DFT results

According to LDA, omeiite (OsAs2) in Pnnm has a reciprocal of the direction-averaged inverse hole effective mass of 1.144 m_0.
According to PBEsol, cubic CdF2 (external pressure of 2.5 GPa) has a reciprocal of the direction-averaged inverse hole effective mass of 2.758 m_0, a G_Hill of 33.81 GPa, a VRH-averaged elastic modulus E of 92.82 GPa, a C11 of 195.3 GPa and a C12 of 84.99 GPa. In the lab, CdF2 (fluorite, Fm-3m) at ambient pressure shows a shear modulus of 33.01 GPa (295 K, Hill average of single-crystal constants, ultrasonic pulse), a C11 of 184 GPa (single crystal, 295 K) and a C12 of 66.74 GPa (single crystal, 300 K, ultrasonic).